Simulation summary

Formula, Case, Functional, Remark, ⁶⁷Zn isotropic hyperfine interaction A_iso [MHz], Zn-67 anisotropic HFCC A_dip (A∥ = A_iso + 2A_dip) [MHz]
zincite (ZnO), "indium at the zinc position paired with a zinc vacancy (In_Zn–V_Zn), charge +1, spin 1, about Cs symmetry, nucleus: Zn with 4 O at 1.94 to 2.00 Å, 2.0 Å from the atom with the most spin, mean of 2 alike, the lower in isotropic coupling's size of 2 such", r2SCAN on HSE06 geometries, the isotropic part lacks core polarization, -10.1, -1.03